First-principles data

Compound  Symmetry  Case  Method  Calculated E_gap (HOMO-LUMO) [eV]
Mo2RuSe4  P-1  -  GFN1-xTB (tight binding)  0.106
zinc telluride  F4̄3m  Ti(Zn) center, 1/16 substitution  GGA-PBEsol  0.223